DFT results

PET-OMAD-S (machine-learned potential) run on Zr7PtSi8 (Cm) (remark: without LO-TO splitting) finished: highest Γ-point phonon frequency = 424 cm^-1
r²SCAN run on Ti2Ag2CoCuAl2 (P-4m2) (remark: doubtful; without LO-TO splitting) finished: highest Γ-point phonon frequency = 297 cm^-1
MACE-MPA-0 (machine-learned potential) run on Ti2Cr (I4/mmm) (remark: without LO-TO splitting) finished: highest Γ-point phonon frequency = 224 cm^-1
SevenNet-l3i5 (machine-learned potential) run on ScZnAlSn (Pmmm) (remark: without LO-TO splitting) finished: highest Γ-point phonon frequency = 229 cm^-1
MACE-MPA-0 (machine-learned potential) run on CrCo5 (Amm2) (remark: without LO-TO splitting) finished: highest Γ-point phonon frequency = 240 cm^-1
MACE-MPA-0 (machine-learned potential) run on ScInO3 (P2/m) (remark: without LO-TO splitting) finished: highest Γ-point phonon frequency = 837 cm^-1
rVV10 run on C6H4S4 (P21/c) (remark: without LO-TO splitting) finished: highest Γ-point phonon frequency = 3140 cm^-1
SevenNet-0 (machine-learned potential) run on HfPt2 (I4/mmm) (remark: without LO-TO splitting) finished: highest Γ-point phonon frequency = 137 cm^-1